Relaxed structures from a DFT study of C on S's site next to C on S's site in WS2 (P63/mmc); 2H polytype, at the measured lattice

They can include metastable forms, forms that only their symmetry keeps from distorting, and reference structures, such as a clean host or a free molecule. Many lattices were held, and may come from another functional. Learned potentials proposed many of the starting structures, and made any amorphous part.

A supercell with the defect (2 C, 46 S and 24 W atoms, charge -1, net moment 1 μB), relaxed in r2SCAN:
72
Lattice="-9.459 5.4612 0 -9.459 -5.4612 0 3.153 0 12.323" pbc="T T T"
S -7.88 -4.554 1.514
S -12.609 -1.825 1.517
S -9.456 -1.825 1.516
S -6.303 -1.825 1.516
S -3.145 -1.822 1.514
S -14.186 0.906 1.517
S -11.032 0.907 1.516
S -7.879 0.907 1.516
S -4.725 0.906 1.515
S -1.573 0.902 1.515
S -9.46 3.638 1.512
S -6.302 3.636 1.514
W -9.455 -3.648 3.081
W -6.303 -3.647 3.081
W -14.186 -0.916 3.082
W -11.032 -0.915 3.081
W -7.878 -0.915 3.081
W -4.724 -0.916 3.08
W -1.571 -0.916 3.085
W -12.608 1.816 3.08
W -9.454 1.818 3.081
W -6.301 1.816 3.081
W -3.147 1.814 3.081
W -7.879 4.546 3.076
S -7.879 -4.56 4.648
S -12.609 -1.825 4.646
S -9.456 -1.825 4.646
S -6.303 -1.824 4.645
S -3.15 -1.825 4.647
S -14.186 0.906 4.647
S -11.032 0.907 4.645
S -7.879 0.907 4.646
S -4.726 0.906 4.645
S -1.572 0.906 4.648
S -9.45 3.638 4.649
S -6.307 3.639 4.648
S -9.459 -3.647 7.671
S -6.308 -3.648 7.671
S -14.196 -0.904 7.671
S -11.035 -0.906 7.672
S -7.882 -0.912 7.692
S -4.731 -0.907 7.671
S -1.57 -0.904 7.671
S -12.606 1.825 7.687
S -9.453 1.83 7.67
S -6.312 1.83 7.67
S -3.159 1.825 7.687
C -7.883 4.557 8.367
W -7.885 -4.531 9.242
W -12.609 -1.803 9.242
W -9.476 -1.82 9.242
W -6.292 -1.822 9.242
W -3.159 -1.802 9.242
W -14.187 0.916 9.242
W -11.025 0.906 9.242
W -7.884 0.919 9.242
W -4.741 0.906 9.242
W -1.581 0.917 9.242
W -9.472 3.64 9.242
W -6.295 3.64 9.242
C -7.883 4.557 10.116
S -9.459 -3.646 10.814
S -6.308 -3.648 10.813
S -14.196 -0.903 10.814
S -11.035 -0.906 10.813
S -7.882 -0.912 10.793
S -4.731 -0.906 10.813
S -1.57 -0.903 10.814
S -12.606 1.826 10.797
S -9.452 1.831 10.814
S -6.312 1.831 10.814
S -3.159 1.826 10.798

A supercell with the defect (2 C, 46 S and 24 W atoms, charge -1, net moment 1 μB), relaxed in HSE06:
72
Lattice="-9.459 5.4612 0 -9.459 -5.4612 0 3.153 0 12.323" pbc="T T T"
S -7.879 -4.556 1.526
S -12.608 -1.826 1.529
S -9.455 -1.826 1.528
S -6.302 -1.826 1.528
S -3.145 -1.824 1.526
S -14.185 0.905 1.529
S -11.031 0.906 1.528
S -7.878 0.906 1.528
S -4.724 0.905 1.527
S -1.571 0.901 1.527
S -9.459 3.637 1.525
S -6.301 3.635 1.526
W -9.454 -3.648 3.081
W -6.303 -3.648 3.081
W -14.185 -0.917 3.082
W -11.031 -0.916 3.081
W -7.878 -0.916 3.081
W -4.723 -0.917 3.08
W -1.57 -0.917 3.085
W -12.607 1.815 3.08
W -9.454 1.816 3.081
W -6.3 1.815 3.081
W -3.147 1.813 3.081
W -7.878 4.545 3.077
S -7.878 -4.561 4.635
S -12.608 -1.826 4.634
S -9.455 -1.826 4.634
S -6.302 -1.826 4.633
S -3.149 -1.826 4.635
S -14.185 0.905 4.634
S -11.031 0.906 4.633
S -7.878 0.906 4.634
S -4.725 0.905 4.633
S -1.571 0.905 4.636
S -9.45 3.637 4.636
S -6.305 3.637 4.635
S -9.461 -3.643 7.683
S -6.308 -3.644 7.683
S -14.195 -0.903 7.683
S -11.036 -0.905 7.684
S -7.883 -0.91 7.704
S -4.732 -0.906 7.684
S -1.573 -0.903 7.683
S -12.608 1.826 7.7
S -9.455 1.83 7.682
S -6.312 1.83 7.682
S -3.159 1.826 7.699
C -7.884 4.558 8.377
W -7.885 -4.531 9.242
W -12.609 -1.803 9.242
W -9.476 -1.818 9.242
W -6.293 -1.819 9.242
W -3.161 -1.802 9.242
W -14.188 0.917 9.242
W -11.027 0.906 9.242
W -7.885 0.921 9.242
W -4.741 0.906 9.242
W -1.582 0.917 9.242
W -9.472 3.641 9.242
W -6.298 3.642 9.242
C -7.884 4.559 10.106
S -9.461 -3.643 10.801
S -6.308 -3.644 10.801
S -14.195 -0.903 10.802
S -11.036 -0.905 10.801
S -7.883 -0.909 10.781
S -4.732 -0.905 10.801
S -1.573 -0.903 10.801
S -12.608 1.826 10.785
S -9.455 1.83 10.802
S -6.312 1.83 10.802
S -3.159 1.827 10.786

A supercell with the defect (2 C, 46 S and 24 W atoms, charge -1, net moment 1 μB), relaxed in PBEsol:
72
Lattice="-9.459 5.4612 0 -9.459 -5.4612 0 3.153 0 12.323" pbc="T T T"
S -7.879 -4.557 1.512
S -12.607 -1.829 1.516
S -9.454 -1.828 1.516
S -6.301 -1.827 1.515
S -3.145 -1.827 1.516
S -14.183 0.903 1.515
S -11.031 0.904 1.515
S -7.877 0.903 1.514
S -4.721 0.902 1.514
S -1.571 0.9 1.516
S -9.458 3.634 1.513
S -6.3 3.633 1.512
W -9.453 -3.65 3.082
W -6.302 -3.65 3.08
W -14.183 -0.919 3.081
W -11.03 -0.918 3.081
W -7.877 -0.918 3.081
W -4.723 -0.919 3.081
W -1.569 -0.919 3.086
W -12.607 1.812 3.082
W -9.452 1.813 3.081
W -6.299 1.812 3.079
W -3.146 1.811 3.083
W -7.877 4.542 3.076
S -7.877 -4.562 4.646
S -12.607 -1.827 4.648
S -9.454 -1.828 4.647
S -6.301 -1.828 4.646
S -3.148 -1.829 4.649
S -14.185 0.902 4.647
S -11.03 0.903 4.647
S -7.876 0.904 4.647
S -4.725 0.903 4.647
S -9.449 3.634 4.648
S -6.303 3.634 4.645
S -1.569 0.903 4.65
S -9.463 -3.64 7.67
S -6.307 -3.641 7.671
S -14.193 -0.901 7.671
S -11.037 -0.903 7.67
S -7.884 -0.909 7.692
S -4.733 -0.903 7.669
S -1.577 -0.901 7.67
S -12.608 1.829 7.687
S -9.457 1.83 7.67
S -6.312 1.83 7.67
S -3.16 1.829 7.687
C -7.885 4.56 8.375
W -7.887 -4.52 9.242
W -12.609 -1.799 9.242
W -9.48 -1.816 9.242
W -6.292 -1.818 9.242
W -3.163 -1.798 9.242
W -14.188 0.92 9.242
W -11.027 0.908 9.242
W -7.886 0.921 9.242
W -4.743 0.908 9.242
W -1.583 0.92 9.242
W -9.481 3.64 9.242
W -6.29 3.64 9.242
C -7.885 4.561 10.108
S -9.462 -3.639 10.814
S -6.308 -3.641 10.813
S -14.193 -0.9 10.814
S -11.037 -0.902 10.815
S -7.884 -0.909 10.793
S -4.733 -0.902 10.815
S -1.576 -0.9 10.814
S -12.608 1.829 10.797
S -9.456 1.831 10.814
S -6.312 1.831 10.814
S -3.161 1.829 10.798

A supercell with the defect (2 C, 46 S and 24 W atoms, charge -1, net moment 1 μB), relaxed in RPBE:
72
Lattice="-9.459 5.4612 0 -9.459 -5.4612 0 3.153 0 12.323" pbc="T T T"
S -7.879 -4.558 1.497
S -12.608 -1.828 1.5
S -9.455 -1.828 1.499
S -6.302 -1.828 1.499
S -3.143 -1.825 1.495
S -14.185 0.903 1.5
S -11.031 0.904 1.498
S -7.877 0.904 1.499
S -4.724 0.903 1.498
S -1.571 0.898 1.496
S -9.459 3.636 1.494
S -6.301 3.634 1.498
W -9.454 -3.651 3.081
W -6.303 -3.651 3.082
W -14.185 -0.919 3.083
W -11.03 -0.918 3.081
W -7.877 -0.918 3.081
W -4.723 -0.919 3.079
W -1.569 -0.919 3.084
W -12.607 1.813 3.08
W -9.453 1.815 3.081
W -6.3 1.813 3.081
W -3.146 1.811 3.08
W -7.878 4.542 3.077
S -7.878 -4.564 4.667
S -12.607 -1.828 4.663
S -9.455 -1.828 4.663
S -6.301 -1.827 4.662
S -3.149 -1.828 4.663
S -14.184 0.903 4.664
S -11.031 0.904 4.662
S -7.878 0.904 4.663
S -4.724 0.903 4.662
S -1.571 0.903 4.665
S -9.449 3.635 4.667
S -6.306 3.636 4.666
S -9.462 -3.643 7.653
S -6.307 -3.645 7.654
S -14.196 -0.9 7.653
S -11.036 -0.903 7.654
S -7.884 -0.91 7.675
S -4.732 -0.904 7.654
S -1.572 -0.9 7.654
S -12.607 1.829 7.671
S -9.454 1.832 7.653
S -6.313 1.832 7.653
S -3.161 1.829 7.67
C -7.885 4.56 8.352
W -7.886 -4.523 9.242
W -12.61 -1.799 9.242
W -9.478 -1.817 9.242
W -6.292 -1.819 9.242
W -3.16 -1.798 9.242
W -14.187 0.92 9.242
W -11.026 0.909 9.242
W -7.885 0.921 9.242
W -4.743 0.908 9.242
W -1.584 0.92 9.242
W -9.477 3.641 9.242
W -6.294 3.641 9.242
C -7.885 4.561 10.132
S -9.461 -3.643 10.831
S -6.308 -3.644 10.83
S -14.197 -0.9 10.831
S -11.036 -0.902 10.83
S -7.883 -0.91 10.81
S -4.732 -0.903 10.83
S -1.572 -0.9 10.831
S -12.607 1.829 10.814
S -9.454 1.833 10.831
S -6.313 1.833 10.831
S -3.161 1.829 10.815
